Calculated properties

Calculations on an O atom (bonded to 2 In and 1 Ga; 3.78 Å from the defect) at interstitial H (charge -1; as a hydroxyl; nearest metals In at 2.6 Å, In at 2.6 Å, In at 2.7 Å, Ga at 2.8 Å and Ga at 2.9 Å) in indium gallium oxide (amorphous, 3 In per 1 Ga) with r2SCAN (remark: such values missed their lab check; a learned potential made the glass; it may ionize in a larger cell; metals trap two of the electrons, and in HSE06 such forms are almost never as stable as charge +1) yield a ¹⁷O quadrupole coupling constant (C_Q) of 5.15 MHz and a ηQ of 0.51.

With HSE06 on r2SCAN geometries, we obtain for an O atom (bonded to 2 In, 1 Ga and 1 Zn at 1.94 to 2.27 Å) in amorphous InGaZnO4 of low density (4.75 g/cm³) (defect-free, quenched sample 7) (remark: such values missed their lab check; a learned potential made the glass; the sign means little, as η is near 1) a ¹⁷O quadrupole coupling constant (C_Q) of 2.54 MHz.

With HSE06 on r2SCAN geometries, we obtain for an O atom (bonded to 3 Ga; 3.55 Å from the defect) at an O vacancy holding two H (charge 0; as two H on metals; the missing O was bonded to 1 In, 2 Ga and 1 Zn; nearest metals Zn at 1.9 Å, Ga at 2.0 Å, In at 2.2 Å, Ga at 3.0 Å and Ga at 3.2 Å) in amorphous In-Ga-Zn oxide (In:Ga:Zn = 1:2:1) (remark: such values missed their lab check; a learned potential made the glass; includes a lasting rearrangement of the glass) a ¹⁷O quadrupole coupling constant (C_Q) of 4.75 MHz.

Calculations on an O atom (bonded to 1 In, 2 Ga and 1 Zn; to 2 Ga and 1 Zn without the defect; 3.89 Å from the defect) at an O vacancy (charge +2; the missing O was bonded to 3 Ga; nearest metals Ga at 2.3 Å, Ga at 2.6 Å, Ga at 2.8 Å, Ga at 2.8 Å and Zn at 2.9 Å) in amorphous In-Ga-Zn oxide (In:Ga:Zn = 1:3:2) with HSE06 on r2SCAN geometries (remark: such values missed their lab check; a learned potential made the glass) yield a ¹⁷O quadrupole coupling constant (C_Q) of 4.22 MHz.

Calculations on an O atom (bonded to 3 In and 1 Ga; 3.37 Å from the defect) at interstitial H (charge -1; as H on metal; nearest metals In at 2.0 Å, In at 2.0 Å, In at 2.8 Å, In at 2.9 Å and In at 3.0 Å) in amorphous In-Ga-Zn-O (In:Ga:Zn = 3:1:1) with r2SCAN (remark: such values missed their lab check; a learned potential made the glass; usually not the lowest form at this charge; includes a lasting rearrangement of the glass) yield a ¹⁷O quadrupole coupling constant (C_Q) of 2.35 MHz and a ηQ of 0.44.

Calculations on an O atom (bonded to 3 In and 1 Zn; to 2 In and 1 Zn without the defect; 2.93 Å from the defect) at interstitial H (charge -1; as H on metal; nearest metals Ga at 1.6 Å, Zn at 2.1 Å, In at 3.1 Å, Zn at 3.2 Å and In at 3.3 Å) in amorphous In-Ga-Zn oxide (In:Ga:Zn = 3:1:2) with r2SCAN (remark: such values missed their lab check; a learned potential made the glass; usually not the lowest form at this charge; includes a lasting rearrangement of the glass) yield a ¹⁷O quadrupole coupling constant (C_Q) of -2.73 MHz and a ηQ of 0.79.

Calculations on an O atom (bonded to 2 In and 2 Zn; to 2 In and 1 Zn without the defect; 2.86 Å from the defect) at interstitial H (charge -1; as H on metal; nearest metals In at 2.0 Å, In at 2.0 Å, Zn at 2.8 Å, In at 2.9 Å and In at 3.8 Å) in indium zinc oxide (amorphous, 1 In per 1 Zn) with LAK on r2SCAN geometries (remark: such values missed their lab check; a learned potential made the glass; usually not the lowest form at this charge) yield a ¹⁷O quadrupole coupling constant (C_Q) of 3.31 MHz.

Calculations on an O atom (bonded to 3 Ga and 1 Zn; 3.79 Å from the defect) at interstitial H (charge +1; as a hydroxyl; nearest metals Ga at 2.4 Å, Ga at 2.6 Å, Ga at 2.6 Å, Ga at 2.8 Å and Ga at 3.4 Å) in gallium zinc oxide (amorphous, 5 Ga per 1 Zn) with LAK on r2SCAN geometries (remark: such values missed their lab check; a learned potential made the glass; includes a lasting rearrangement of the glass) yield a ¹⁷O quadrupole coupling constant (C_Q) of -3.74 MHz.